DFT results

## titanium vanadium silicide Ti₂VSi₃ [Amm2, No. 38], (100) biaxial strain, ε = +0.8%
PET-OMat-S (machine-learned potential) results
remark: without LO-TO splitting
highest zone-center phonon: 391 cm⁻¹

## Ge1 S5 Sc2 Sn1 [R3m, No. 160]
rVV10 results
remark: without LO-TO splitting
highest zone-center phonon: 335 cm⁻¹

## monoclinic silicon arsenide, external pressure of 3 GPa
r²SCAN+D3(BJ) results
remark: without LO-TO splitting
highest zone-center phonon: 536 cm⁻¹

## fluorite-type PtIn₂
HSE03+SOC results
remark: without LO-TO splitting
highest zone-center phonon: 137 cm⁻¹